First-principles data

| Crystal | Symmetry | System | Theory | Remark | Harmonic mean of the directional hole effective masses [mₑ] |
|---|---|---|---|---|---|
| Ba2BiBr | R-3m | - | r2SCAN+rVV10 | - | 0.528 |
| Sr₂BiSbO₄BrCl | Pm | at 2 GPa | MGGAC | - | 1.442 |
| Cd₃WN₄ | I4̄2m | - | DFT-r2SCAN | doubtful | 0.885 |
| LiYTi₂O₆ | R3 | -0.5% uniaxial strain along [11-20] | DFT-PBEsol | doubtful | 6.235 |